Calculated properties

1. HgZr4N3 (R-3m, No. 166): r²SCAN ΔE_f -1.53 eV atom⁻¹
2. Tb7FeI12 (11-20) (R-3, No. 148): r2SCAN+rVV10 E_ads of CO (this calculation's functional) -0.55 eV, adsorbate bond length d(CO) 1.129 angstrom
3. CsTa12W14Sb4 (P4/mmm, No. 123): r²SCAN modulus of rigidity 49 GPa, tensile modulus 127 GPa
4. U4Zr5C9 (C2/m): r2SCAN, from the Fermi surface ⟨ω_p⟩ 2.13 eV
5. Pt3Ga2Si4 (010) (Pmmn, No. 59): the study of adsorption in the RPA (on RPBE's orbitals and structures) RPA site-preference energy of CO (top minus best other site) -0.21 eV, E(top) − E(best other site) for H in the RPA -0.46 eV
6. Nb5Si2S4 (I4/mcm, No. 140): r²SCAN calculated density 4.94 g/cm3, formation energy with respect to competing phases 311 meV atom⁻¹, cohesion energy 5.62 eV atom⁻¹, N(E_F) 0.27 per eV per atom
7. Mg2CdBeS4 (120) (Pmn21, No. 31): r2SCAN+rVV10 surface energy 0.65 J m⁻²
8. HoZnPO (P4/nmm, No. 129): r²SCAN bulk elastic modulus 91 GPa
9. Li3Zn4NbS8 (P-4), (110) surface: r²SCAN VBM depth below vacuum 5.83 eV
10. ordered Hg0.75Cd0.25O (C2, No. 5): HSE calculated bandgap energy 2.19 eV
11. TlScO2 (10-17) (R-3m, No. 166): r²SCAN VBM depth below vacuum 4.78 eV
12. Ni3V2O8 (Cmce), (111) surface: r²SCAN surface energy 1.15 J m⁻²